Simulation summary

Calculations on the reaction Al* + iPrOH(g) → Al(OiPr)* + H* (on O) at a top Al atom (originally bonded to 3 O) on α-Al2O3 (0001), clean surface (cell area 1.37 nm²) with rev-vdW-DF2//r2SCAN+rVV10 (remark: not checked against measurements) yield a reaction energy of ligand uptake of -1.73 eV.
With rev-vdW-DF2//r2SCAN+rVV10, we obtain for the reaction ScCl2* + F* + HCl(g) → ScCl3* + HF(g) at a top Sc atom (originally bonded to 6 F) on ScF3(100) at its sixfold site (1.62 nm² cell) (remark: not checked against measurements; a state may be metastable) a reaction energy of ligand uptake of 0.63 eV.
Calculations on the reaction Zn* + F* + H(Me2amd)(g) → Zn(Me2amd)* + HF(g) (Me2amd = N,N'-dimethylacetamidinate) at a top Zn atom (originally bonded to 4 F and 1 O) on fluorinated wurtzite ZnO(10-10), with 11.9 F per nm² (1.34 nm² cell) with r2SCAN+rVV10 (remark: not checked against measurements; the surface is metastable, as it has a lower form) yield a reaction energy of ligand uptake of -0.50 eV.
Calculations on the reaction Zn* + pyridine(g) → Zn(py)* (py = pyridine) at a top Zn atom (originally bonded to 4 Cl) on (100) surface of δ-ZnCl2 (cell area 1.82 nm²) with rev-vdW-DF2//r2SCAN+rVV10 (remark: not checked against measurements) yield a reaction energy of ligand uptake of -0.79 eV.
With ωB97M-V//r2SCAN+rVV10, we obtain for the reaction AlI* + F* + SiI4(g) → AlI2* + SiFI3(g) at a top Al atom (originally bonded to 5 F) on five-coordinate site of α-AlF3(01-12) (cell area 1.92 nm²) (remark: not checked against measurements; a state may be metastable) a reaction energy of ligand uptake of 0.61 eV.
With RPBE//r2SCAN+rVV10, we obtain for the reaction AlCl* + F* + SiCl4(g) → AlCl2* + SiFCl3(g) at a top Al atom (originally bonded to 3 N and 3 F) on AlN(0001), with three F for every four top Al atoms (cell area 1.33 nm²) (remark: not checked against measurements; the polar slab has an unscreened field) a reaction energy of ligand uptake of -0.39 eV.
Calculations on the reaction La* + THF(g) → La(THF)* at a top La atom (originally bonded to 9 F) on (0001) LaF3 (cell area 1.33 nm²) with r2SCAN+rVV10 (remark: not checked against measurements) yield a reaction energy of ligand uptake of -0.95 eV.
With RPBE//r2SCAN+rVV10, we obtain for the reaction Ga(CH3COO)2* + F* + CH3COOH(g) → Ga(CH3COO)3* + HF(g) at a top Ga atom (originally bonded to 3 F and 2 O) on fluorinated β-Ga2O3(010), with 11.6 F per nm² (1.37 nm² cell) (remark: not checked against measurements; a state may be metastable; the surface is metastable, as it has a lower form) a reaction energy of ligand uptake of 0.94 eV.
Calculations on the reaction LaH2* + Cl* + H2(g) → LaH3* + HCl(g) at a top La atom (originally bonded to 8 Cl) on (10-10) LaCl3 (cell area 1.96 nm²) with HSE06-D3(BJ)//r2SCAN+rVV10 (remark: not checked against measurements) yield a reaction energy of ligand uptake of 2.18 eV.
Calculations on the reaction In(Me2amd)2* + H(Me2amd)(g) → In(Me2amd)3* + H* (on O) (Me2amd = N,N'-dimethylacetamidinate) at a top In atom (originally bonded to 5 O) on clean (111) surface of bixbyite In2O3 (cell area 1.78 nm²) with HSE06-D3(BJ)//r2SCAN+rVV10 (remark: not checked against measurements; a state may be metastable) yield a reaction energy of ligand uptake of -1.38 eV.
With rev-vdW-DF2//r2SCAN+rVV10, we obtain for the reaction HfI* + F* + HI(g) → HfI2* + HF(g) at a top Hf atom (originally bonded to 6 F) on HfF4 in the amorphous phase (cell area 1.39 nm²) (remark: not checked against measurements; one site of one small amorphous model) a reaction energy of ligand uptake of 0.49 eV.
Calculations on the reaction Zr(C2H5)3* + F* + C2H6(g) → Zr(C2H5)4* + HF(g) at a top Zr atom (originally bonded to already come out onto the surface, 6.4 Å from its site, and has 6 F) on ZrO2(-111) (monoclinic, fluorinated surface, 18.0 F/nm²) (rebuilt surface, 1.33 nm² simulation cell) with HSE06-D3(BJ)//r2SCAN+rVV10 (remark: not checked against measurements; includes a rearrangement of the surface; the surface has many rebuilt forms, and lower ones may exist; the surface is metastable, as it has a lower form) yield a reaction energy of ligand uptake of 2.62 eV.
With HSE06-D3(BJ)//r2SCAN+rVV10, we obtain for the reaction Mg(OCH3)* + Cl* + CH3OH(g) → Mg(OCH3)2* + HCl(g) at a top Mg atom (originally bonded to 5 Cl) on (10-14) MgCl2 (cell area 1.56 nm²) (remark: not checked against measurements) a reaction energy of ligand uptake of 0.39 eV.
Calculations on the reaction Hf(CH3)* + F* + Al(CH3)3(g) → Hf(CH3)2* + AlF(CH3)2(g) at a top Hf atom (originally bonded to 6 F) on HfF4(100) (1.52 nm² cell) with ωB97M-V//r2SCAN+rVV10 (remark: not checked against measurements) yield a reaction energy of ligand uptake of 0.40 eV.
Calculations on the reaction Ga* + F* + Hacac(g) → Ga(acac)* + HF(g) at a top Ga atom (originally bonded to 5 F) on GaF3 in the amorphous phase (cell area 1.39 nm²) with ωB97M-V//r2SCAN+rVV10 (remark: not checked against measurements; one site of one small amorphous model) yield a reaction energy of ligand uptake of -1.04 eV.
Calculations on the reaction Hf* + F* + Sn(acac)2(g) → Hf(acac)* + SnF(acac)(g) at a top Hf atom (originally bonded to already come out onto the surface, 6.3 Å from its site, and has 6 F) on HfO2(-111) (monoclinic, fluorinated surface, 18.3 F/nm²) (rebuilt surface, 1.31 nm² simulation cell) with HSE06-D3(BJ)//r2SCAN+rVV10 (remark: not checked against measurements; the surface has many rebuilt forms, and lower ones may exist; the surface is metastable, as it has a lower form) yield a reaction energy of ligand uptake of -1.30 eV.
With rev-vdW-DF2//r2SCAN+rVV10, we obtain for the reaction Ni(py)* + pyridine(g) → Ni(py)2* (py = pyridine) at the added Ni atom (originally bonded to 4 Cl) on NiCl2(10-14) with one added NiCl2 unit (cell area 1.44 nm²) (remark: not checked against measurements) a reaction energy of ligand uptake of -0.99 eV.
With ωB97M-V//r2SCAN+rVV10, we obtain for the reaction Al(CH3)2* + F* + Al(CH3)3(g) → Al(CH3)3* + AlF(CH3)2(g) at a top Al atom (originally bonded to 4 F and 2 O) on AlOF in the amorphous phase (rebuilt surface, 1.39 nm² simulation cell) (remark: not checked against measurements; a state may be metastable; one site of one small amorphous model) a reaction energy of ligand uptake of 1.77 eV.
With r2SCAN+rVV10, we obtain for the reaction Sn* + F* + SiCl4(g) → SnCl* + SiFCl3(g) at a top Sn atom (originally bonded to 6 F) on SnF4(001) (1.65 nm² cell) (remark: not checked against measurements) a reaction energy of ligand uptake of -0.84 eV.
Calculations on the reaction Li* + F* + HBr(g) → LiBr* + HF(g) at a top Li atom (originally bonded to 5 F) on (100) LiF (cell area 1.18 nm²) with rev-vdW-DF2//r2SCAN+rVV10 (remark: not checked against measurements) yield a reaction energy of ligand uptake of 0.42 eV.
Calculations on the reaction Zr(C2H5)* + F* + Zn(C2H5)2(g) → Zr(C2H5)2* + ZnF(C2H5)(g) at a top Zr atom (originally bonded to 6 F) on (-111) surface of β-ZrF4 (cell area 1.80 nm²) with ωB97M-V//r2SCAN+rVV10 (remark: not checked against measurements) yield a reaction energy of ligand uptake of 1.75 eV.
Calculations on the reaction Zr* + F* + SiBr4(g) → ZrBr* + SiFBr3(g) at a top Zr atom (originally bonded to already come out onto the surface, 6.4 Å from its site, and has 6 F) on fluorinated monoclinic ZrO2(-111), with 18.0 F per nm² (in a rebuilt form of the surface, 1.33 nm² cell) with rev-vdW-DF2//r2SCAN+rVV10 (remark: not checked against measurements; a state may be metastable; the surface has many rebuilt forms, and lower ones may exist; the surface is metastable, as it has a lower form) yield a reaction energy of ligand uptake of -0.22 eV.
With RPBE//r2SCAN+rVV10, we obtain for the reaction MgCl2* + CO(g) → MgCl2(CO)* at a top Mg atom (originally bonded to 5 O) on MgO (100) surface, no adsorbates (cell area 1.41 nm²) (remark: not checked against measurements; a state may be metastable) a reaction energy of ligand uptake of 0.41 eV.
Calculations on the reaction Co(Me2amd)* + Cl* + H(Me2amd)(g) → Co(Me2amd)2* + HCl(g) (Me2amd = N,N'-dimethylacetamidinate) at the added Co atom (originally bonded to 4 Cl) on CoCl2(10-14) with one added CoCl2 unit (cell area 1.49 nm²) with rev-vdW-DF2//r2SCAN+rVV10 (remark: not checked against measurements; another spin state is close in energy; its electronic state is in doubt) yield a reaction energy of ligand uptake of -0.63 eV.